Simulation summary

Task: estimate the PBEsol result for AgBSeS (Cc).
Answer: speed of sound (longitudinal, polycrystalline) 3.220 km s⁻¹, transverse sound velocity v_t of the polycrystalline aggregate 1.808 km s⁻¹ and Debye temperature Θ_D from the average sound velocity 219.0 K